Formula; System; Method; Remark; Activation energy Ea, referenced to the adsorbed state [eV]; Transition-state energy relative to the separated reactants [eV]; Transition-state energy relative to the final state, ETS − EFS [eV]
bare θ-TaN(0001), ending in Ta; etch step CH3Cl(g) → CH3 (on 3 Ta) + Cl (on 3 Ta) (CH3Cl breaking its C-Cl bond), 0.89 nm² cell; rev-vdW-DF2//r2SCAN+rVV10; "not checked against measurements; its electronic state is in doubt; the surface is metastable, as it has a lower form"; 0.02; -0.93; 3.25